Calculated properties

Within ωB97M-V//r2SCAN+rVV10, the reaction Hf(NMe2)4 → HfC8H24N4(H)* (in which the surface's O-H bond parts, with what it took from the surface in brackets; Hf(NMe2)4 = tetrakis(dimethylamido)hafnium) at a full inhibitor layer of trimethoxy(propyl)silane (bound by Si(nPr)(OMe)3 + H* → SiC5H13O2* + CH4O; 2.5 per nm²), less one molecule per cell, on amorphous HfO2 surface bearing 6.7 OH groups per nm² (1.19 nm² cell) (remark: not checked against measurements; one patch of a glass that a learned potential made) is found to have a ΔE‡ relative to the separated reactants of -0.64 eV, an Ea from the adsorbed state of 0.41 eV, a change in transition-state energy due to the inhibitor (inhibited − uninhibited, most favorable site on each) of 2.00 eV and a reaction energy to the adsorbed products, relative to the separated reactants of -1.14 eV.

Within optB88-vdW//r2SCAN+rVV10, the reaction [C4H9O3P]H* + Ru(EtCp)(dmpd) → [C4H9O3P]Ru(EtCp)* + Hdmpd (Ru(EtCp)(dmpd) = (2,4-dimethylpentadienyl)(ethylcyclopentadienyl)ruthenium) at a full inhibitor layer of butylphosphonic acid (bound by BuPO3H2 → PC4H10O3* + ½ H2; 5.6 per nm²) on clean TiN(100) (1.78 nm² cell) (remark: not checked against measurements; from a constrained structure, not a true saddle) is found to have a ΔE‡ relative to the separated reactants of 8.20 eV.